Hf3SiO8 in C2/m, monoclinic, +2% biaxial strain in the (010) plane; PBE; conduction-band effective mass: 0.65 m₀
LaScO3 in P3m1; LDA; conduction-band effective mass: 0.95 m₀
Mg2NaKAs2 in P4mm, tetragonal, -1.5% biaxial strain in the (100) plane; PBEsol; conduction-band effective mass: 0.13 m₀
Zn5CdS3Se3 in Cm, monoclinic; PBE; conduction-band effective mass: 0.13 m₀
Bi2BrICl4, sheet; PBEsol; conduction-band effective mass: 0.66 m₀
CdPbTe2 in R3m, rhombohedral; LDA; conduction-band effective mass: 0.31 m₀
ordered Ge0.25Si0.75O2 in C2/m, monoclinic; SCAN; conduction-band effective mass: 0.45 m₀
ordered GaP0.2As0.8 in I-4, tetragonal; WC; conduction-band effective mass: 0.04 m₀
tungsten trioxide in Cmcm, orthorhombic; r²SCAN; conduction-band effective mass: 0.38 m₀; vs experimental value: WO3 (P21/c): electron mass = 0.9 m_e (298 K, approximate value)
TlKI2 in P4/mmm, tetragonal; PBE (remark: doubtful); conduction-band effective mass: 0.29 m₀
WTiO5 in Cc, monoclinic; PBE; conduction-band effective mass: 1.40 m₀
Ta2ScYO8 in P2, monoclinic, +0.8% biaxial strain in the (001) plane; AM05 (remark: doubtful); conduction-band effective mass: 1.84 m₀
Ti3SnSe8 in P-4, tetragonal; WC; conduction-band effective mass: 0.98 m₀
sodium lanthanum titanate in Amm2, orthorhombic, on the lattice of NaLaHf2O6; r²SCAN; conduction-band effective mass: 2.17 m₀
YSnSbTe4, 2D slab, on the lattice of SnBiSbTe4; PBE; conduction-band effective mass: 0.22 m₀
HfSnO2S in P4/mmm, tetragonal, at 6 GPa; r²SCAN; conduction-band effective mass: 0.13 m₀
AlB3N4 in R3m, rhombohedral, at 1.5 GPa; LAK; conduction-band effective mass: 0.48 m₀
ordered In0.75Ga0.25P in Cm, monoclinic; PBE; conduction-band effective mass: 0.06 m₀
Ti2HfSiO8 in Pm, monoclinic, +3% uniaxial strain along [010]; GLLB-SC; conduction-band effective mass: 1.68 m₀
Pt3PdTi4Ge4 in P-43m, cubic; PBEsol; conduction-band effective mass: 0.54 m₀
SnSiO4 in Pmn21; r²SCAN; conduction-band effective mass: 0.32 m₀
Ca3ZrSn2O9 in Cmmm; PBEsol; conduction-band effective mass: 0.31 m₀
Ca2K2AsSb in P4mm, tetragonal; PBE; conduction-band effective mass: 0.23 m₀
GaNi2Ti2P in R3m, rhombohedral; PBE; conduction-band effective mass: 0.99 m₀
AlGa2ScN4 in P-42m, tetragonal; revTPSS; conduction-band effective mass: 0.25 m₀
ordered Mg0.375Cd0.625Te in Pm, monoclinic; LDA; conduction-band effective mass: 0.10 m₀
B2NP in P-6m2, hexagonal, at 4.5 GPa; rSCAN; conduction-band effective mass: 0.11 m₀
Cd6STe5 in P-4m2, tetragonal; LDA; conduction-band effective mass: 0.04 m₀
Sc2O3 in C2/m, -2.4% uniaxial strain along [001]; PBEsol; conduction-band effective mass: 2.89 m₀
calcium orthostannate in Pbam, orthorhombic, on the lattice of Ca2PbO4; BLYP; conduction-band effective mass: 0.37 m₀
ordered Si0.5Ge0.5 in P-3m1, trigonal, -4.5% uniaxial strain along [0001]; r²SCAN (remark: doubtful); conduction-band effective mass: 0.17 m₀
rock salt strontium selenide, +1.2% uniaxial strain along [001]; revPBE (remark: doubtful); conduction-band effective mass: 0.39 m₀